Simulation summary

[r²SCAN+rVV10] TaSb2(001) (C2/m) with a Mo2N(101) (I4_1/amd) overlayer: work of separation W_sep = 3.90 J m⁻², minimum interfacial distance = 2.47 Å, Φ(Mo2N) − Φ(TaSb2) = -0.02 eV
[r²SCAN+rVV10] LuNiSb(110) (F-43m) with a NdRhO3(100) (Pnma) overlayer: work of separation W_sep = 2.86 J m⁻², minimum interfacial distance = 2.02 Å, interface dipole potential = 0.53 eV
[r²SCAN+rVV10 with HSE06 band edges] Tm2O3(110) (Ia-3)/LaAlO3(11-20) (R-3c) heterojunction (remark: 4f levels left out): valence band lineup (Tm2O3 measured from LaAlO3) = 0.51 eV, conduction band lineup (Tm2O3 measured from LaAlO3) = 0.91 eV
[r²SCAN+rVV10 with HSE06 band edges] TlInSe2(211) (I4/mcm)/Ga2O3(100) (C2/m) heterojunction: valence band lineup (TlInSe2 measured from Ga2O3) = 3.25 eV
[r²SCAN+rVV10] P6/mmm SrAg5(11-21) on I4/mcm Ba3SiO5(110) (remark: this method failed a lab check: work of separation): work of separation W_sep = 1.12 J m⁻²
[r²SCAN+rVV10 with HSE06 band edges] GaP(110) (F-43m)/BeS(110) (F-43m) heterojunction: valence band lineup (GaP measured from BeS) = 1.52 eV, conduction band lineup (GaP measured from BeS) = -0.35 eV
[r²SCAN+rVV10 with HSE06 band edges] HgI2/GeI2 van der Waals heterostructure: conduction band lineup (HgI2 measured from GeI2) = -0.305 eV
[r²SCAN+rVV10] AgGaS2(101) (I-42d) with a BaTiO3(11-20) (R3m) overlayer: work of separation W_sep = 0.80 J m⁻², minimum interfacial distance = 1.85 Å, interface dipole potential = -1.09 eV
[r²SCAN+rVV10 with HSE06 band edges] Sr3Sn2O7(100) (Cmcm)/BeS(110) (F-43m) heterojunction: valence band lineup (Sr3Sn2O7 measured from BeS) = -0.85 eV, conduction band lineup (Sr3Sn2O7 measured from BeS) = -0.80 eV
[r²SCAN+rVV10 with HSE06 band edges] WTe2 on WSeS (remark: this method failed a lab check: barrier for holes): valence band lineup (WSeS measured from WTe2) = -1.134 eV
[r²SCAN+rVV10 with HSE06 band edges] SnS monolayer on an IrTe2 electrode (remark: this method failed a lab check: a barrier's change between two contacts, against spectra): n-type Schottky barrier height = 1.401 eV, p-type Schottky barrier height = 0.737 eV
[r²SCAN+rVV10] Pnma Co2Si(100) on Cmce Ga(001): work of separation W_sep = 3.71 J m⁻², minimum interfacial distance = 2.33 Å, Φ(Co2Si) − Φ(Ga) = -0.13 eV
[r²SCAN+rVV10] F-43m Li2AgSb(110) on F-43m BP(110): work of separation W_sep = 1.16 J m⁻², minimum interfacial distance = 2.39 Å, interface dipole potential = -1.12 eV
[r²SCAN with HSE06 band edges] TaB on InGaP2(001) (remark: this method failed its lab check): n-type Schottky barrier height = 0.97 eV, p-type Schottky barrier height = 0.77 eV
[HSE06 + SOC] GaAs/Ga0.5Al0.5As interface, strained to GaAs (001): conduction band lineup (Ga0.5Al0.5As measured from GaAs) = 0.362 eV, valence band lineup (GaAs measured from Ga0.5Al0.5As) = 0.290 eV, calculated band gap of GaAs = 1.304 eV, calculated band gap of Ga0.5Al0.5As = 1.956 eV [experiment: the interface of GaAs with Al0.5Ga0.5As: valence band offset 0.21 eV (in size, optical)]
[r²SCAN+rVV10] Ge2Sb2Te5(0001) (P-3m1) with a CdSe(10-10) (P6_3mc) overlayer: work of separation W_sep = 0.32 J m⁻², minimum interfacial distance = 3.20 Å, interface dipole potential = 0.63 eV
[r2SCAN] PdAs2 on top of 6H-SiC(0001): interface energy = 1.62 J m⁻²
[r²SCAN+rVV10 with HSE06 band edges] GeSe(100) (Pnma)/CaO(100) (Fm-3m) heterojunction: valence band lineup (GeSe measured from CaO) = 2.00 eV, conduction band lineup (GeSe measured from CaO) = -1.98 eV
[r²SCAN+rVV10] GaAs(111)B (F-43m) with a Li2CeP2(0001) (P-3m1) overlayer: work of separation W_sep = 1.10 J m⁻², minimum interfacial distance = 2.45 Å, interface dipole potential = -2.27 eV
[r²SCAN+rVV10] Pt(100) (Fm-3m) with a Nb2C(011) (Pnma) overlayer: work of separation W_sep = 4.93 J m⁻², minimum interfacial distance = 2.07 Å, Φ(Nb2C) − Φ(Pt) = -1.94 eV
[r²SCAN with HSE06 band edges] Al on amorphous Al2O3 (remark: a learned potential made the glass; doubtful): p-type Schottky barrier height = 4.605 eV
[r²SCAN+rVV10 with HSE06 band edges] Pnma GdScO3(110) on Pmc21 AlInN2(010) [wurtzite (10-10)] (remark: 4f levels left out): valence band lineup (GdScO3 measured from AlInN2) = -1.72 eV, conduction band lineup (GdScO3 measured from AlInN2) = 2.05 eV
[r²SCAN+rVV10] Ru(0001)/rock salt-type SrO(110): interfacial spacing d = 2.31 Å
[r²SCAN+rVV10] RuAl(110)/bixbyite-type Y2O3(110): interfacial spacing d = 2.14 Å